orthorhombic BaGe6N8 (space group #44), conduction electrons
functional: HSE06+SOC
Seebeck coefficient S at T = 900 K and doping concentration 1e+18 cm⁻³: -691 uV/K
Seebeck coefficient S at T = 900 K and doping concentration 1e+19 cm⁻³: -493 uV/K
Seebeck coefficient S at T = 900 K and doping concentration 1e+20 cm⁻³: -299 uV/K
Seebeck coefficient S at T = 900 K and doping concentration 1e+21 cm⁻³: -128 uV/K

SrTiTeO6 (space group P312)
functional: r2SCAN
remark: signs depend on the cell's orientation
ionic part of the EO coefficient r22: -3.32 pm/V
ionic part of the EO coefficient r41: 0.78 pm/V

InTi2C MAX phase
functional: r2SCAN
ħΩ_p: 3.6 eV
⟨v_F²⟩^(1/2): 0.52 ×10⁶ m/s
total DOS at the Fermi level (both spins): 0.28 per eV per atom
λe-ph: 0.13
transport electron-phonon coupling constant: 0.16
energy below which phonons contribute 50% of the transport coupling constant λtr: 31 meV

monoclinic CuTlPS3 (space group #14), conduction electrons
functional: r2SCAN+SOC
Seebeck coefficient S at T = 900 K and doping concentration 1e+18 cm⁻³: -628 uV/K
Seebeck coefficient S at T = 900 K and doping concentration 1e+19 cm⁻³: -432 uV/K
Seebeck coefficient S at T = 900 K and doping concentration 1e+20 cm⁻³: -246 uV/K
Seebeck coefficient S at T = 900 K and doping concentration 1e+21 cm⁻³: -95 uV/K

monoclinic AuAgBaGeSe4 (space group #5), evaluated at temperature T = 300 K
functional: r2SCAN+rVV10
cubic anharmonic force as a percentage of the harmonic force at classical thermal displacements: 22
4ph percentage of the scattering rate of heat-carrying modes: 25
percentage contribution of tunneling to thermal conductivity: 17

Ca2FeTaO6 (space group P21/c)
functional: r2SCAN+U
root mean square displacement (RMSD) of Ca along the crystallographic a axis at 298 K: 0.081 angstrom
r.m.s. amplitude of vibration of calcium parallel to the b axis at 298 K: 0.080 angstrom
rms vibrational amplitude of calcium in the c direction at 298 K: 0.084 angstrom
root mean square displacement (RMSD) of Fe along the crystallographic a axis at 298 K: 0.064 angstrom
r.m.s. amplitude of vibration of iron parallel to the b axis at 298 K: 0.063 angstrom
rms vibrational amplitude of iron in the c direction at 298 K: 0.062 angstrom

cubic PtHoSb (space group #216)
functional: r2SCAN+SOC
remark: The undoped crystal's own electrons and holes change the coefficient by 10 μV/K or more up to 10¹⁹ per cm³ at 600 K and up to 10¹⁹ at 900 K, and the second set's often at heavier doping and lower temperature too. Those values hang on the gap, and on giving electrons and holes the same relaxation time. In the DFT code and without spin-orbit coupling, HSE06 gives these bands a gap of 0.74 eV
ni(300 K): 4.4e+16 per cm³
ni(600 K): 1e+18 per cm³
ni(900 K): 6.7e+18 per cm³

La3AlVSe7 (space group P63), at 300 K
functional: r2SCAN+rVV10
frequency at 50% cumulative lattice thermal conductivity: 32 cm-1
frequency at 90% cumulative lattice thermal conductivity: 102 cm-1